Calculated properties

[PBEsol with the coupling to phonons] ScMoSi (Pnma): Sommerfeld coefficient γ = 5.45 mJ/(mol K²)
[DFT (r2SCAN)] CrRu3 (P63/mmc): density = 11.00 g/cm³, energy above competing phases = 41 meV/atom, cohesive energy = 5.55 eV/atom, states at Fermi level = 0.76 per eV per atom
[r2SCAN+D3, from the elastic constants] Sb4S3 (Pnma): longitudinal sound speed of a polycrystal = 2.12 km/s, shear sound speed of a polycrystal = 1.22 km/s, Debye temperature from the elastic constants = 127 K
[r2SCAN+rVV10] scheelite-type silver(I) perrhenate, (136) slab: surface energy = 0.5 J/m2
[hybrid DFT (HSE06)] ordered CdSe0.5S0.5 (R3m): calculated least direct gap = 1.62 eV
[DFT (r2SCAN)] ScHfPd6 (P63/mmc): formation energy = -0.9 eV/atom
[DFT (r2SCAN)] CaBe2P2 (P-3m1), (10-11) surface: surface energy = 0.5 J/m2
[DFT-PBEsol] Li2SrAg2 (P4/mmm): magnetic moment = 0.0 μB/atom
[Meep, on r2SCAN with the gap of HSE06] chalcopyrite CuAlSe2 (I-42d): wire-grid extinction ratio at 193 nm = 59.6 dB, wire-grid transmittance at 193 nm = 16 %
[r2SCAN+rVV10] Hg2ZnTe2S (Cmc21): lattice thermal conductivity in its best direction at 300 K by the Boltzmann equation in r2SCAN = 0.61 W/(m K)
[DFT (r2SCAN)] PuNi3-type YNi3: bulk modulus = 144 GPa
[strained cells' stresses (r2SCAN)] CdZn3Se4 (Pmn21): longitudinal modulus, as AMSET was given it = 94 GPa